First-principles data

DFT-LDA run on AlCuNi in Imma finished: volume = 11.9 Å³/atom
DFT (PBEsol) run on HfCd6O8 in Fm-3m, external pressure of 2 GPa (remark: doubtful: the gap is so narrow that the bands may be crossed or inverted) finished: calculated band gap = 0.13 eV